Computed values

| Formula | Case | Method | Remark | Result |
|---|---|---|---|---|
| tetragonal (P42/nmc) ZrO2 with Si on 18.8% of the cation sites | stress-free, one quasi-random Zr26Si6O64 cell | r2SCAN+rVV10 | the tetragonal cell is distorted, and is tetragonal only on average | density ρ 5.617 g/cm3; effective phonon frequency of the polar modes 299 cm-1 |
| wurtzite AlN with In on 16.7% of the cation sites | stress-free, one quasi-random Al40In8N48 cell | r2SCAN+rVV10 | - | density ρ 4.156 g/cm3; effective polar phonon frequency perpendicular to c 631 cm-1; effective polar phonon frequency along c 583 cm-1 |